DFT results

Calculations on cubic NbRu2 (No. 227) with HSE06 yield a VRH Poisson's ratio of 0.339, a polycrystalline longitudinal elastic wave velocity v_l of 6.322 km/s, a polycrystalline shear wave velocity of 3.124 km/s and an elastic Debye temperature θ_D of 422.3 K.
With CAM-B3LYP, we obtain for trigonal In2Al2PBi3 (No. 156) an atomic volume of 31.5 Å3/atom.